Computed values

SevenNet-0 (machine-learned potential) run on In8As7Sb (R3), -1.5% uniaxial strain along [11-20] finished: cell volume per atom = 27.6 Å3/atom
GGA-PBEsol run on V8CrFe3 (#12) (remark: without LO-TO splitting) finished: top zone-centre optical mode = 344 cm-1
vdW-DF run on Cs2CaSnO4 (#2), P-1 order (remark: doubtful: it includes the strain energy of another functional's geometry) finished: enthalpy of formation = -2.01 eV/atom
GGA-PBEsol run on Li3RhH6 (#12) finished: enthalpy of formation = -0.44 eV/atom
vdW-DF-cx run on NbSe2 (P63/mmc), -1.5% uniaxial strain along [1-100] finished: average DOS within approximately ±0.4 eV of the Fermi level = 0.620 states/eV per atom
r²SCAN+D3(BJ) run on C10H18Br2N4S2Sn (#2) (remark: doubtful: the cells may differ in a second way, such as a distortion that only some of them made, so their differences needn't come from the stated change; without LO-TO splitting) finished: top zone-centre optical mode = 3448 cm-1
HSE06+D3(BJ) run on XeC2O4F2 (#12), -3% biaxial strain in the (100) plane finished: electron band mass = 2.21 m_e
ωB97X run on calcium scandium oxide (CaSc2O4) (#62) finished: calculated band gap = 10.47 eV